Calculated properties

| Crystal | Symmetry | Method | Shear modulus [GPa] | Young's modulus [GPa] |
|---|---|---|---|---|
| GaNbO6Zr | I-4, tetragonal | r2SCAN | 92 | 236 |